Simulation summary

GaSbI (P3̄m1)
functional: PBE+D3(BJ)
density of states within about 0.2 eV of the Fermi level: 0.393 states/eV per atom

TaGeC₂ (P6₃mc)
functional: DFT (LDA)
remark: doubtful
density of states within about 0.2 eV of the Fermi level: 0.344 states/eV per atom